Simulation summary

DFT (r2SCAN) predicts that Ta at the Σ3 (110) twist grain boundary in bcc Mo (substituting on the most compressed Mo site, one solute atom per 0.84 nm²) (remark: this method missed its lab check) has a segregation energy from substitutional solution in bulk molybdenum (negative when the solute is bound) of 0.06 eV.